Simulation summary

Calculations on interstitial C near the interface of SiO2 on the polar faces of 4H-SiC (2.4 Å into the 4H-SiC from interface 2, the C face, (000-1), of 4H-SiC against SiO2, bonded to 2 C at charge +2, bonded to 2 C + 2 Si at charge -2) with HSE06 (remark: one site in one model; this method missed its lab check) yield a Hubbard U of the defect level, U_eff, with q = +1 as the middle charge state of 0.23 eV, a Hubbard U of the defect level, U_eff, with q = 0 as the middle charge state of 1.48 eV and a Hubbard U of the defect level, U_eff, with q = -1 as the middle charge state of 0.44 eV.
With r²SCAN, we obtain for (O2)_i in amorphous In–Ga–Zn–O (In:Ga:Zn = 3:1:2) (at a site beside a void where it rests at charge 0 as a triplet O2 molecule, with O bonded to Zn at 2.48 Å, and O bonded to In at 2.46 Å) (remark: a learned potential made the glass; not checked against measurements, and a related check on crystals missed; one site in one model) a defect correlation energy U_eff of 0.21 eV.
With r²SCAN, we obtain for an O-O dimer formed by self-trapped holes (peroxide, defect charge +2) in an amorphous oxide with cation ratio In:Ga:Zn = 3:1:1 (on atoms at most a few Å from an O site at the VB maximum, starting bond distances to Ga/Zn/In = 1.83/2.03/2.10 Å) (remark: a learned potential made the glass; not checked against measurements, and a related check on crystals missed; a single hole may be bound too weakly; one site in one model; the holes would rather be in the valence band) a defect correlation energy U_eff of 0.44 eV.
Calculations on an O vacancy near the interface of amorphous HfO2 on amorphous Al2O3 (4.2 Å into the amorphous Al2O3 from interface 2, at a site bonded to 3 Al) with r²SCAN (remark: one site in one model; a nearby site is lower; a lower state of another sort isn't counted; a lower structure may be missing; the same calculation in HSE06 missed its lab check) yield a Hubbard U of the defect level, U_eff, with q = +1 as the middle charge state of -1.00 eV.
Calculations on N occupying the oxygen site in amorphous 4:2:3 In-Ga-Zn oxide (first shell of the O site before the defect is introduced: Ga at 1.83 Å, Zn at 2.03 Å, In at 2.18 Å) with r²SCAN (remark: a learned potential made the glass; not checked against measurements, and a related check on crystals missed; a single hole may be bound too weakly; one site in one model) yield a defect correlation energy U_eff of 0.43 eV.
Calculations on nitrogen incorporated in place of oxygen in an amorphous In-Zn-O network (In-to-Zn ratio of 1 to 3) (O site originally coordinated by three Zn at 1.96, 1.96 and 1.99 Å and one In at 2.18 Å) with HSE06 (relaxed in HSE06) (remark: a learned potential made the glass; not checked against measurements, and a related check on crystals missed; one site in one model; may include the glass's own relaxation) yield a defect correlation energy U_eff of 0.26 eV.
Calculations on a-Al2O3/a-InGa3Zn2O8 interface with a nearby oxygen vacancy (z = 3.9 Å into a-InGa3Zn2O8 (z = 0 at interface 2), bonding neighbors: 2 Ga, 1 Zn) with HISS (remark: one site in one model; a lower structure may be missing; the same calculation in HSE06 missed its lab check) yield a Hubbard U of the defect level, U_eff, with q = +1 as the middle charge state of -1.40 eV.
With HSE06 (relaxed in HSE06), we obtain for interstitial O in amorphous In-Ga-O with an In/Ga atomic ratio of 2/1 (O_a–O_b peroxo species when q = 0, r(O_a–In) = 2.26, 2.35 Å, r(O_b–Ga) = 1.93 Å, r(O_b–In) = 2.21, 2.40 Å) (remark: a learned potential made the glass; not checked against measurements, and a related check on crystals missed; one site in one model; includes a lasting rearrangement of the glass) a defect correlation energy U_eff of -0.27 eV.
With TASK, we obtain for a Si dangling bond (backed by three Si, a centre of the Pb family) near the interface of interface model 2 of SiO2 on Si(110) (at a depth of 1.2 Å in the Si from interface 1) (remark: one site in one model; the same calculation in HSE06 failed its lab check) a Hubbard U of the defect level, U_eff, with q = 0 as the middle charge state of 0.97 eV.
With TASK, we obtain for near-interfacial O_i defect in an a-Al2O3/a-InGaZn4O7 stack (7.0 Å into the amorphous InGaZn4O7 from interface 2, bonded to 1 In + 3 Zn at charge +2, bonded to 1 Ga + 2 In + 1 Zn at charge -2) (remark: one site in one model; the defect moves or rebonds away from this site; not converged with the cell's size; the same calculation in HSE06 missed its lab check) a Hubbard U of the defect level, U_eff, with q = -1 as the middle charge state of -0.26 eV.
With DD-PBE0, we obtain for N on O's site in amorphous Ga-Zn oxide (Ga:Zn = 5:1) (at an O site originally bonded to Ga at 1.79 Å, Ga at 1.88 Å, Ga at 1.91 Å) (remark: a learned potential made the glass; not checked against measurements, and a related check on crystals missed; a single hole may be bound too weakly; one site in one model) a defect correlation energy U_eff of 0.20 eV.
Calculations on an O-O dimer formed by self-trapped holes (peroxide, defect charge +2) in an amorphous oxide with cation ratio In:Ga:Zn = 2:3:1 (on atoms within a few Å of an O site at the VBM, initially bonded to Zn (1.90 Å), Zn (1.92 Å) and In (2.07 Å)) with HSE06 (remark: a learned potential made the glass; not checked against measurements, and a related check on crystals missed; a single hole may be bound too weakly; one site in one model) yield a defect correlation energy U_eff of -0.63 eV.
Calculations on near-interfacial H_i defect in an a-HfO2/a-SiO2 stack (z = 0.8 Å into a-SiO2 (z = 0 at interface 1), nearest bonded atoms 1 O at q = +1 and 1 Hf at q = -1) with TASK (remark: one site in one model; includes a wider rearrangement of the stack; the H stays a proton, with its electrons on the stack's own atoms; not converged with the cell's size; the same calculation in HSE06 missed its lab check) yield a Hubbard U of the defect level, U_eff, with q = 0 as the middle charge state of -2.68 eV.
Calculations on oxygen interstitial (O_i) in a-In-Ga-Zn-O with In:Ga:Zn = 2:1:1 (O_a–O_b peroxo species when q = 0, r(O_a–In) = 2.25, 2.34 Å, r(O_b–In) = 2.23, 2.29, 2.30 Å) with HSE06 (relaxed in HSE06) (remark: a learned potential made the glass; not checked against measurements, and a related check on crystals missed; one site in one model; a lower form of another sort isn't counted) yield a defect correlation energy U_eff of -0.79 eV.
Calculations on a missing O atom near the interface of noncrystalline Al2O3 with the β-Ga2O3(-201) surface (z = 3.4 Å into a-Al2O3 (z = 0 at interface 2), bonding neighbors: 3 Al) with TASK (remark: one site in one model; a nearby site is lower; a lower state of another sort isn't counted; a lower structure may be missing; the same calculation in HSE06 missed its lab check) yield a Hubbard U of the defect level, U_eff, with q = +1 as the middle charge state of -1.10 eV.
Calculations on an interstitial H atom near the interface of Al2O3 with GaN(0001) (a-Al2O3/GaN(0001) (Ga face) interface 1, 3.7 Å into the a-Al2O3, 1 O bonded at q = +1, 1 Al bonded at q = -1) with HSE06 (remark: one site in one model; its depth differs with its charge; this method missed its lab check) yield a Hubbard U of the defect level, U_eff, with q = 0 as the middle charge state of -3.57 eV.
With r²SCAN, we obtain for N occupying the oxygen site in a-Ga2O3 (3-fold O site, pre-defect bonds to Ga of 1.81/1.87/1.92 Å) (remark: a learned potential made the glass; not checked against measurements, and a related check on crystals missed; a single hole may be bound too weakly; one site in one model) a defect correlation energy U_eff of 0.13 eV.
With r²SCAN, we obtain for oxygen interstitial (O_i) in a-In-Ga-Zn-O with In:Ga:Zn = 4:1:1 (at a site where it rests at charge 0 as a peroxide ion, with O bonded to In at 2.32 Å, In at 2.35 Å, Zn at 2.49 Å, and O bonded to In at 2.24 Å, In at 2.27 Å, In at 2.62 Å) (remark: a learned potential made the glass; not checked against measurements, and a related check on crystals missed; a single hole may be bound too weakly; one site in one model; includes a lasting rearrangement of the glass) a defect correlation energy U_eff of -0.36 eV.
Calculations on a self-trapped-hole peroxide center with net charge +2 in amorphous In-Zn mixed oxide ([In]:[Zn] = 2:1) (on atoms within a few Å of an O site at the top of the valence band, originally bonded to Zn at 1.91 Å, Zn at 2.13 Å, In at 2.14 Å, In at 2.18 Å) with HSE06 (relaxed in HSE06) (remark: a learned potential made the glass; not checked against measurements, and a related check on crystals missed; one site in one model; includes a lasting rearrangement of the glass) yield a defect correlation energy U_eff of -1.15 eV.
With HISS, we obtain for nitrogen incorporated in place of oxygen in an amorphous In-Ga-O network (In-to-Ga ratio of 1 to 1) (O site originally coordinated by Ga (1.83 Å) and two In (2.11 and 2.16 Å)) (remark: a learned potential made the glass; not checked against measurements, and a related check on crystals missed; a single hole may be bound too weakly; one site in one model) a defect correlation energy U_eff of 0.33 eV.
Calculations on H interstitial near the o-Hf0.5Zr0.5O2(100)/a-SiO2 interface (4.1 Å into the orthorhombic Hf0.5Zr0.5O2 from interface 2, bonded to 1 O at charge +1, bonded to 1 Hf + 2 Zr at charge -1) with TASK (remark: one site in one model; the H stays a proton, with its electrons on the stack's own atoms; its depth differs with its charge; the same calculation in HSE06 missed its lab check) yield a Hubbard U of the defect level, U_eff, with q = 0 as the middle charge state of -3.65 eV.
With r²SCAN, we obtain for interstitial H near the interface of HfO2 on Si(001) (7.9 Å into the Si from interface 2, the lower (001) face of Si against HfO2, bonded to 2 Si at charge +1, bonded to 1 Si at charge -1) (remark: one site in one model; its depth differs with its charge; the same calculation in HSE06 missed its lab check) a Hubbard U of the defect level, U_eff, with q = 0 as the middle charge state of 0.00 eV.
With r²SCAN, we obtain for near-interfacial H_i defect in an a-Al2O3/a-SiO2 stack (z = 1.5 Å into a-SiO2 (z = 0 at interface 2), nearest bonded atoms 1 O at q = +1 and 1 Al at q = -1) (remark: one site in one model; its depth differs with its charge; the same calculation in HSE06 missed its lab check) a Hubbard U of the defect level, U_eff, with q = 0 as the middle charge state of -3.61 eV.
Calculations on self-trapped holes (a peroxide at charge +2) in amorphous InGaZnO4 (cooled at 3 K/ps) (on atoms within a few Å of an O site at the top of the valence band, originally bonded to Zn at 1.89 Å, Zn at 1.94 Å, Zn at 1.99 Å, Zn at 2.10 Å) with HSE06 (remark: a learned potential made the glass; not checked against measurements, and a related check on crystals missed; a single hole may be bound too weakly; one site in one model; a lower form of another sort isn't counted) yield a defect correlation energy U_eff of -1.55 eV.
Calculations on N occupying the oxygen site in amorphous 1:1:4 In-Ga-Zn oxide (O site originally coordinated by Ga (1.84 Å), two Zn (1.99 and 2.25 Å) and In (2.18 Å)) with HISS (remark: a learned potential made the glass; not checked against measurements, and a related check on crystals missed; a single hole may be bound too weakly; one site in one model) yield a defect correlation energy U_eff of 0.66 eV.
Calculations on an interstitially incorporated O2 molecule in amorphous indium-gallium oxide (In:Ga molar ratio of 1:2) (void-adjacent site where it sits as triplet O2 in charge state 0, neither O bonded to a metal) with HSE06 (remark: a learned potential made the glass; not checked against measurements, and a related check on crystals missed; one site in one model; includes a lasting rearrangement of the glass) yield a defect correlation energy U_eff of 0.14 eV.
With DD-PBE0, we obtain for N occupying the oxygen site in amorphous 5:1:6 In-Ga-Zn oxide (O site, defect-free cell: d(O–Zn) = 1.99, 2.12 Å, d(O–In) = 2.05, 2.31 Å) (remark: a learned potential made the glass; not checked against measurements, and a related check on crystals missed; a single hole may be bound too weakly; one site in one model) a defect correlation energy U_eff of 1.28 eV.
Calculations on oxygen interstitial (O_i) in a-In-Ga-Zn-O with In:Ga:Zn = 10:1:1 (site relaxing to a peroxide at q = 0, d(O–In) = 2.12 Å and d(O–Ga) = 2.15 Å on the first O, d(O–In) = 2.17, 2.18 Å on the second) with HSE06 (remark: a learned potential made the glass; not checked against measurements, and a related check on crystals missed; a single hole may be bound too weakly; one site in one model; a lower form of another sort isn't counted) yield a defect correlation energy U_eff of -0.73 eV.
With HSE06, we obtain for an O vacancy near the interface of Al2O3 on 4H-SiC(0001) (3.4 Å into the amorphous Al2O3 from interface 1, the Si face, (0001), of 4H-SiC against Al2O3, at a site bonded to 3 Al) (remark: one site in one model; includes a wider rearrangement of the stack; not converged with the cell's size; a lower structure may be missing; this method missed its lab check) a Hubbard U of the defect level, U_eff, with q = +1 as the middle charge state of -2.11 eV.
With HISS, we obtain for interstitial H near the interface of Si3N4 on the polar faces of GaN (5.4 Å into the GaN from interface 2, the N face, (000-1), of GaN against Si3N4, bonded to 1 Ga + 1 N at charge +1, bonded to 3 Ga at charge -1) (remark: one site in one model; the H stays a proton, with its electrons on the stack's own atoms; the same calculation in HSE06 missed its lab check) a Hubbard U of the defect level, U_eff, with q = 0 as the middle charge state of -1.51 eV.
Calculations on near-interfacial H_i defect in an a-Al2O3/a-In3GaZn2O8 stack (z = 0.2 Å into a-Al2O3 (z = 0 at interface 2), nearest bonded atoms 1 O at q = +1 and 1 Ga at q = -1) with HSE06 (remark: one site in one model; the H stays a proton, with its electrons on the stack's own atoms; this method missed its lab check) yield a Hubbard U of the defect level, U_eff, with q = 0 as the middle charge state of -2.19 eV.
With HSE06, we obtain for an O vacancy near the interfaces of HfO2 over SiO2 on Si(001) (interface 2: first SiO2/HfO2 interface, depth in amorphous HfO2: 4.5 Å, nearest neighbors of site: 3 Hf) (remark: one site in one model; a nearby site is lower; a lower state of another sort isn't counted; not converged with the cell's size; a lower structure may be missing; this method missed its lab check) a Hubbard U of the defect level, U_eff, with q = +1 as the middle charge state of -0.60 eV.